Calculated properties

Zn2GeS4 [#121], wavelength: 2090
functional: at 2090 nm, r2SCAN carried to HSE06's gap by Miller's rule
largest phase-matched effective d at 2090 nm: 13.89 pm/V
phase-matched d²/n³ at 2090 nm: 16.81 pm²/V²
powder's d at 2090 nm: 11.77 pm/V
largest d for like polarisations at 2090 nm: 16.09 pm/V

MnNiAl2 [Pmma]
functional: r²SCAN
volume: 12.8 Å³/atom

scandium indium tin selenide ScInSnSe4 [#160]
functional: vdW-DF3-opt2
remark: without spin-orbit coupling
calculated band gap: 0.12 eV

rubidium niobium oxide RbNbO3 [#99]
functional: r²SCAN
magnetic moment: 0.00 μB/atom

Sr2Mg2O(BO3)2 [R-3m]
functional: r2SCAN+rVV10
volume: 15.5 Å³/atom

Bi4CoRh3Te4 [R3], (3-1-21) surface, no spin
functional: r2SCAN+rVV10
surface energy: 0.99 J/m2

Ac2Ge2O7 [Fd-3m]
functional: HSE
calculated band gap: 2.96 eV

KCaH3 [Pnma]
functional: r²SCAN
shear modulus: 17 GPa
Young's modulus: 43 GPa

ordered Hg0.75Zn0.25S [#121], temperature: 600, bands: hse06, carriers: electrons, doping: 19
functional: strained cells' stresses (r2SCAN+rVV10)
longitudinal modulus, as AMSET was given it: 89 GPa

Mg3Ga2P4 [I-42m]
functional: r²SCAN
magnetic moment: 0.00 μB/atom

In2RhTa3O6F12 [P-3]
functional: r2SCAN+rVV10
formation energy: -2.88 eV/atom

lithium titanium iridium silicide LiTiIrSi [#216], temperature: 300
functional: Boltzmann equation in r2SCAN
mean lattice thermal conductivity at 300 K by the Boltzmann equation in r2SCAN: 20.37 W/(m K)
lattice thermal conductivity in its worst direction at 300 K by the Boltzmann equation in r2SCAN: 20.37 W/(m K)
ratio of the best direction's lattice thermal conductivity to the worst's at 300 K by the Boltzmann equation in r2SCAN: 1.00
mean width of the phonons, as a share of their frequency, at 300 K by the Boltzmann equation in r2SCAN: 0.50 %
share of the lattice thermal conductivity that is tunnelling between modes at 300 K by the Boltzmann equation in r2SCAN: 1.00 %

bismuth nickel telluride BiNi2Te3 [#164]
functional: r2SCAN+rVV10
volume: 23.1 Å³/atom

zinc bismuth antimonide Zn2BiSb3 [#76]
functional: HSE
calculated least direct gap: 1.25 eV

indium tungsten nitride In2WN4 [#122]
functional: HSE06 with spin-orbit coupling where it matters, at 300 K
density-of-states mass of the holes in HSE06: 2.71 mₑ

LaY3Rh3PtSbTe3 [R3m]
functional: r2SCAN+rVV10
lattice thermal conductivity along a at 300 K by the Boltzmann equation in r2SCAN: 3.63 W/(m K)
lattice thermal conductivity along b at 300 K by the Boltzmann equation in r2SCAN: 3.63 W/(m K)
lattice thermal conductivity along c at 300 K by the Boltzmann equation in r2SCAN: 1.95 W/(m K)
free path beyond which half of the heat is carried at 300 K by the Boltzmann equation in r2SCAN: 25.1 nm
mean lattice thermal conductivity with one isotope of each element at 300 K by the Boltzmann equation in r2SCAN: 3.08 W/(m K)
share of the heat-carrying phonons' scattering that is by four-phonon collisions at 300 K by the Boltzmann equation in r2SCAN: 6.0 %